First-principles data

orthorhombic CsMg<sub>3</sub>HgBi<sub>3</sub> (Pmm2)
functional: r2SCAN+rVV10
formation energy: -0.38 eV/atom

rhombohedral KPt<sub>3</sub>RhO<sub>8</sub> (R-3m)
functional: DFT-r2SCAN
net magnetic moment: 0.00 μB/atom

LiCaAs (P-62m)
functional: r2SCAN+rVV10
net magnetic moment: 0.00 μB/atom

tetragonal Sr<sub>2</sub>GeP<sub>4</sub> (I-42d)
functional: DFT-r2SCAN
volume: 24.8 Å³/atom

BaPdCl4 (P42/mmc)
functional: DFT-HSE06
theoretical least direct gap: 2.87 eV

cubic TlCl (thallium chloride) (Fm-3m)
functional: r2SCANh
net magnetic moment: 0.00 μB/atom

monoclinic AgTiVSe<sub>4</sub> (P2/m)
functional: r2SCAN+rVV10
volume: 21.2 Å³/atom

orthorhombic Fe<sub>2</sub>OsAs<sub>6</sub> (Pnnm)
functional: DFT-r2SCAN
net magnetic moment: 0.00 μB/atom